| Crystal | Symmetry | Case | Functional | Remark | Formation energy [eV] |
|---|---|---|---|---|---|
| C49 HfSi2 | - | Vac(Si)⁰ (next to 6 Hf and 2 Si), supercell of 30 atoms, under hafnium-rich conditions | DFT-PBEsol | - | 0.06 |
| Hf3ZrO8 | Pmm2 | neutral Hf vacancy (site 1 of 2), 24-atom cell, from the pure elements | MACE-MPA-0 (machine-learned potential) | - | 15.86 |
| Ge3Si5 | P3m1 | neutral Ge interstitial, 32-atom cell, Ge-rich | SevenNet-l3i5 (machine-learned potential) | - | 2.02 |
| AuAg3 | P-6m2 | neutral Au vacancy, 36-atom cell, Ag-rich | DFT-PBE | doubtful: it includes the strain energy of another functional's geometry | 0.73 |
| Zr4MoC5 | R-3m | neutral Zr vacancy (site 1 of 2), 30-atom cell, from the pure elements | DFT-r2SCAN | doubtful: it includes the strain energy of another functional's geometry | 7.58 |
| Ge3N4 | I-43d | neutral N interstitial, 28-atom cell, Ge-rich | SCAN | doubtful: it includes the strain energy of another functional's geometry | 4.01 |
| CdIn2Se4 | P-42m | neutral Se vacancy, 28-atom cell, from the pure elements | DFT-PBEsol | - | 2.02 |
| Li3Ga2 | R-3m | neutral Ga vacancy, 35-atom cell, Ga-rich | DFT-r2SCAN | doubtful: it includes the strain energy of another functional's geometry | 1.39 |